Compound; Case; Method; Negative of the energy of occupied level 1 relative to vacuum, counted from the highest, degenerate levels grouped [eV]
gaseous ZnCl(OH); name: chloro(hydroxo)zinc; G0W0@ωB97X-D3(BJ)//ωB97X-D3(BJ); 11.4